formula  case  functional  remark  result
Ru at the bcc W Σ9 (114)[1-10] symmetric tilt GB  one solute per 0.85 nm² of GB, occupying the most loosely packed W site  r2SCAN meta-GGA  this method missed its lab check  energy change on moving the solute from a substitutional site in bulk W to the segregation site -0.60 eV
Ti at the coincidence-site interface joining W(001) to TiN(001)  one solute per 0.80 nm² of interface, lattice-matched at 8:9 surface cells with a 45° twist, mismatch strain of -0.2% and -0.2% taken up by TiN  RPBE  not checked against measurements; an idealized interface, with no sites tried inside the TiN  segregation energy at the most stable site, relative to a substitutional site in bulk W (negative = favorable segregation) -0.31 eV